Compound, Symmetry, Theory, Calculated VBM–CBM gap [eV]
NiGe2, #12, PBEsol+DMFT, 0.00
CdHgMg2Te4, #156, PBEsol+D3, 0.84